First-principles data

When interstitial C ($\mathrm{C_{i}}$) in Ge$_4$SeS$_3$ [P-1, #2] (atomically ordered alloy) is calculated with r²SCAN+rVV10 (remark: the spin is unsure; a lower state may be missing), the C site-projected magnetic moment inside the PAW augmentation sphere, defect charge -1 is 0.09 μB.